Calculated properties

We ran r2SCAN with spin–orbit coupling on electrons in the conduction band of alpha-O₅V₂ and found that its Seebeck coefficient at 900 K and a carrier concentration of 1e+18 cm⁻³ is -779 μV K⁻¹, its Seebeck coefficient at 900 K and a carrier concentration of 1e+19 cm⁻³ is -581 μV K⁻¹, its Seebeck coefficient at 900 K and a carrier concentration of 1e+20 cm⁻³ is -384 μV K⁻¹ and its Seebeck coefficient at 900 K and a carrier concentration of 1e+21 cm⁻³ is -192 μV K⁻¹.
We ran HSE06 with spin–orbit coupling on hole transport in O₇Ta₂Zn₂ (space group C2/m) and found that its Seebeck coefficient at 900 K and a carrier concentration of 1e+18 cm⁻³ is 832 μV K⁻¹, its Seebeck coefficient at 900 K and a carrier concentration of 1e+19 cm⁻³ is 634 μV K⁻¹, its Seebeck coefficient at 900 K and a carrier concentration of 1e+20 cm⁻³ is 435 μV K⁻¹ and its Seebeck coefficient at 900 K and a carrier concentration of 1e+21 cm⁻³ is 239 μV K⁻¹.
We ran HSE06 with spin–orbit coupling on hole transport in F₈Ge₂Sn (space group C2/m) and found that its Seebeck coefficient at 900 K and a carrier concentration of 1e+18 cm⁻³ is 804 μV K⁻¹, its Seebeck coefficient at 900 K and a carrier concentration of 1e+19 cm⁻³ is 606 μV K⁻¹, its Seebeck coefficient at 900 K and a carrier concentration of 1e+20 cm⁻³ is 408 μV K⁻¹ and its Seebeck coefficient at 900 K and a carrier concentration of 1e+21 cm⁻³ is 208 μV K⁻¹.
We ran HSE06 with spin–orbit coupling on electrons in the conduction band of epsilon-InSe and found that its Seebeck coefficient at 900 K and a carrier concentration of 1e+18 cm⁻³ is -378 μV K⁻¹, its Seebeck coefficient at 900 K and a carrier concentration of 1e+19 cm⁻³ is -193 μV K⁻¹ and its Seebeck coefficient at 900 K and a carrier concentration of 1e+20 cm⁻³ is -81 μV K⁻¹.
When electrons in the conduction band of BiO₃Zn (space group R3) is calculated with r2SCAN with spin–orbit coupling (remark: The undoped crystal's own electrons and holes change the coefficient by 10 μV/K or more up to 10¹⁸ per cm³ at 600 K and up to 10¹⁹ at 900 K, and the second set's often at heavier doping and lower temperature too. Those values hang on the gap, and on giving electrons and holes the same relaxation time. r2SCAN usually makes a gap too narrow. HSE06 gives these bands a gap of 1.46 eV), the Seebeck coefficient at 900 K and a carrier concentration of 1e+18 cm⁻³ is -273 μV K⁻¹, the Seebeck coefficient at 900 K and a carrier concentration of 1e+19 cm⁻³ is -422 μV K⁻¹, the Seebeck coefficient at 900 K and a carrier concentration of 1e+20 cm⁻³ is -279 μV K⁻¹ and the Seebeck coefficient at 900 K and a carrier concentration of 1e+21 cm⁻³ is -109 μV K⁻¹.
We ran r2SCAN with spin–orbit coupling on hole transport in F₈Na₂U (space group I4/mmm) (remark: The holes are so heavy that they may hop rather than move in bands, which the calculation assumes) and found that its Seebeck coefficient at 900 K and a carrier concentration of 1e+18 cm⁻³ is 844 μV K⁻¹, its Seebeck coefficient at 900 K and a carrier concentration of 1e+19 cm⁻³ is 645 μV K⁻¹, its Seebeck coefficient at 900 K and a carrier concentration of 1e+20 cm⁻³ is 447 μV K⁻¹ and its Seebeck coefficient at 900 K and a carrier concentration of 1e+21 cm⁻³ is 252 μV K⁻¹.
We ran HSE06 with spin–orbit coupling on hole transport in ordered In₀.₂₅Al₀.₇₅N (space group Cm) and found that its Seebeck coefficient at 900 K and a carrier concentration of 1e+18 cm⁻³ is 760 μV K⁻¹, its Seebeck coefficient at 900 K and a carrier concentration of 1e+19 cm⁻³ is 562 μV K⁻¹, its Seebeck coefficient at 900 K and a carrier concentration of 1e+20 cm⁻³ is 364 μV K⁻¹ and its Seebeck coefficient at 900 K and a carrier concentration of 1e+21 cm⁻³ is 178 μV K⁻¹.
We ran HSE06 with spin–orbit coupling on hole transport in AlInO₆Zn₃ (space group R3m) and found that its Seebeck coefficient at 900 K and a carrier concentration of 1e+18 cm⁻³ is 752 μV K⁻¹, its Seebeck coefficient at 900 K and a carrier concentration of 1e+19 cm⁻³ is 554 μV K⁻¹, its Seebeck coefficient at 900 K and a carrier concentration of 1e+20 cm⁻³ is 357 μV K⁻¹ and its Seebeck coefficient at 900 K and a carrier concentration of 1e+21 cm⁻³ is 174 μV K⁻¹.
We ran HSE06 with spin–orbit coupling on electrons in the conduction band of ordered Ge₀.₁₂₅Si₀.₈₇₅O₂ (space group P3₁21) and found that its Seebeck coefficient at 900 K and a carrier concentration of 1e+18 cm⁻³ is -558 μV K⁻¹, its Seebeck coefficient at 900 K and a carrier concentration of 1e+19 cm⁻³ is -361 μV K⁻¹ and its Seebeck coefficient at 900 K and a carrier concentration of 1e+20 cm⁻³ is -177 μV K⁻¹.
We ran r2SCAN with spin–orbit coupling on electrons in the conduction band of Ca₃MoO₆ (space group P2₁/c) and found that its Seebeck coefficient at 900 K and a carrier concentration of 1e+18 cm⁻³ is -779 μV K⁻¹, its Seebeck coefficient at 900 K and a carrier concentration of 1e+19 cm⁻³ is -581 μV K⁻¹, its Seebeck coefficient at 900 K and a carrier concentration of 1e+20 cm⁻³ is -384 μV K⁻¹ and its Seebeck coefficient at 900 K and a carrier concentration of 1e+21 cm⁻³ is -195 μV K⁻¹.
We ran HSE06 with spin–orbit coupling on electrons in the conduction band of Al₂As₃In (space group Cc) and found that its Seebeck coefficient at 900 K and a carrier concentration of 1e+18 cm⁻³ is -616 μV K⁻¹, its Seebeck coefficient at 900 K and a carrier concentration of 1e+19 cm⁻³ is -420 μV K⁻¹, its Seebeck coefficient at 900 K and a carrier concentration of 1e+20 cm⁻³ is -237 μV K⁻¹ and its Seebeck coefficient at 900 K and a carrier concentration of 1e+21 cm⁻³ is -109 μV K⁻¹.
When electrons in the conduction band of ordered Ba₀.₅Sr₀.₅HfO₃ (space group I4̄2m) is calculated with HSE06 with spin–orbit coupling, the Seebeck coefficient at 900 K and a carrier concentration of 1e+18 cm⁻³ is -660 μV K⁻¹, the Seebeck coefficient at 900 K and a carrier concentration of 1e+19 cm⁻³ is -462 μV K⁻¹, the Seebeck coefficient at 900 K and a carrier concentration of 1e+20 cm⁻³ is -272 μV K⁻¹ and the Seebeck coefficient at 900 K and a carrier concentration of 1e+21 cm⁻³ is -121 μV K⁻¹.
We ran r2SCAN with spin–orbit coupling on hole transport in O₆Sn₂Zr (space group P3̄1m) and found that its Seebeck coefficient at 900 K and a carrier concentration of 1e+18 cm⁻³ is 874 μV K⁻¹, its Seebeck coefficient at 900 K and a carrier concentration of 1e+19 cm⁻³ is 676 μV K⁻¹, its Seebeck coefficient at 900 K and a carrier concentration of 1e+20 cm⁻³ is 478 μV K⁻¹ and its Seebeck coefficient at 900 K and a carrier concentration of 1e+21 cm⁻³ is 280 μV K⁻¹.
We ran HSE06 with spin–orbit coupling on electrons in BiGeF7 (space group P21) and found that its Seebeck coefficient at 900 K and a carrier concentration of 1e+18 cm⁻³ is -706 μV K⁻¹, its Seebeck coefficient at 900 K and a carrier concentration of 1e+19 cm⁻³ is -508 μV K⁻¹, its Seebeck coefficient at 900 K and a carrier concentration of 1e+20 cm⁻³ is -314 μV K⁻¹ and its Seebeck coefficient at 900 K and a carrier concentration of 1e+21 cm⁻³ is -146 μV K⁻¹.
When electrons in the conduction band of Al(OH)₂Br·2H₂O (space group C2/c) is calculated with HSE06 with spin–orbit coupling, the Seebeck coefficient at 900 K and a carrier concentration of 1e+18 cm⁻³ is -531 μV K⁻¹, the Seebeck coefficient at 900 K and a carrier concentration of 1e+19 cm⁻³ is -335 μV K⁻¹ and the Seebeck coefficient at 900 K and a carrier concentration of 1e+20 cm⁻³ is -154 μV K⁻¹.
When electrons in Zr3Ni4Bi2Sb2 (space group I-42m) is calculated with r2SCAN with spin–orbit coupling (remark: The undoped crystal's own electrons and holes change the coefficient by 10 μV/K or more up to 10¹⁸ per cm³ at 600 K and up to 10¹⁹ at 900 K, and the second set's often at heavier doping and lower temperature too. Those values hang on the gap, and on giving electrons and holes the same relaxation time. HSE06 gives these bands a gap of 0.59 eV), the Seebeck coefficient at 900 K and a carrier concentration of 1e+18 cm⁻³ is -113 μV K⁻¹, the Seebeck coefficient at 900 K and a carrier concentration of 1e+19 cm⁻³ is -309 μV K⁻¹, the Seebeck coefficient at 900 K and a carrier concentration of 1e+20 cm⁻³ is -323 μV K⁻¹ and the Seebeck coefficient at 900 K and a carrier concentration of 1e+21 cm⁻³ is -151 μV K⁻¹.